[r2SCAN+rVV10] monoclinic Bi2Si2O5 [C2, no. 5]: V/N = 17.8 Å³/atom
[r2SCAN+U] monoclinic Ba2MnSiO6 [P21, no. 4]: maximum local magnetic moment = 2.53 Bohr magnetons, magnetization = 0.00 T, FM stabilisation energy against the most favourable competing order = -122 meV per magnetic atom
[r2SCAN+rVV10] cubic PrThSbTe [F-43m, no. 216]: V/N = 29.0 Å³/atom
[r2SCANh] orthorhombic BCN [Cmc21, no. 36]: formation energy per atom = -0.76 eV/atom
[r2SCAN+U] NaCrZrF7 [Cmcm]: V/N = 14.3 Å³/atom
[DFT (PBE)] orthorhombic V3SiB5 [Cmcm, no. 63]: density = 5.05 g/cc, energy relative to competing phases = 14 meV per atom, crystal binding energy relative to isolated atoms = 6.46 eV/atom, total DOS at the Fermi energy = 0.39 per eV per atom
[r2SCAN meta-GGA] ZnCrF6 [R-3]: density = 4.02 g/cc, energy relative to competing phases = -39 meV per atom, crystal binding energy relative to isolated atoms = 3.97 eV/atom
[r2SCAN meta-GGA] monoclinic Ge3As2 [C2/m, no. 12]: shear elastic modulus = 26 GPa, Young's modulus (Y) = 62 GPa
[r2SCAN meta-GGA] Li2HgO2 [Amm2]: formation energy per atom = -1.42 eV/atom
[r2SCAN+rVV10] alpha-SeO2: bulk modulus B = 31 GPa
[r2SCAN meta-GGA] tetragonal BaRh4Ge4 [I4/m, no. 87]: V/N = 18.9 Å³/atom
[r2SCAN+rVV10] hexagonal Rb3As [P63/mmc, no. 194]: bulk modulus B = 13 GPa